amorphous LaAlO3, reaction Al-O + H2O → Al-OH + H-O of one molecule with one Al-O bond, at one 1.78 Å bond picked as typical, with the attacked Al bonded to 4 O, and the leaving O to 2 Al and 1 La at angles of 114° and 122° to the bond, with the molecule beside it, before it reacts; r²SCAN+rVV10 (remark: a learned potential made the glass; other bonds change too); Al–O distance for the scissile bond (attacked to departing atom) 1.79 angstrom; distance from the molecule-derived O to the attacked Al site 3.50 angstrom; distance between the O of the molecule and the transferred H 0.99 angstrom; distance between the leaving O and the transferred H 3.14 angstrom
a-Zr2Al2O7, reaction Al-O + HCl → Al-Cl + H-O of one molecule with one Al-O bond, at one 1.85 Å bond picked for a low transition state, with the attacked Al bonded to 5 O, and the leaving O to 1 Al and 3 Zr at angles of 91°, 101° and 110° to the bond, in the product; r²SCAN+rVV10 (remark: a learned potential made the glass; other bonds change too; the molecule falls apart with no barrier; the attacked bond doesn't fully break); Al–O distance for the scissile bond (attacked to departing atom) 1.95 angstrom; distance from the molecule-derived Cl to the attacked Al site 2.63 angstrom; distance between the Cl of the molecule and the transferred H 2.01 angstrom; distance between the leaving O and the transferred H 0.99 angstrom